Simulation summary

Crystal & Symmetry & Case & Theory & Result \\
\hline
CdMgTe$_{2}$ & Cm & fluorine substituting for tellurium (F$_{\mathrm{Te}}$), site 2a at 0.07 0 0.69 & r2SCAN+rVV10 with HSE06 band edges & (+/−) defect level above the top of the valence band 1.55 eV; (+/−) defect level below the bottom of the conduction band 0.84 eV \\
InIrMgZr & F$\bar{4}$3m & vacant indium site (Va$_{\mathrm{In}}$) & r2SCAN with HSE06 band edges & acceptor ionization energy (0/−) 0.01 eV; (0/−) defect level below the bottom of the conduction band 1.10 eV; (−/2−) defect level above the top of the valence band 0.03 eV; (−/2−) defect level below the bottom of the conduction band 1.07 eV; (2−/3−) defect level above the top of the valence band 0.07 eV; (2−/3−) defect level below the bottom of the conduction band 1.04 eV \\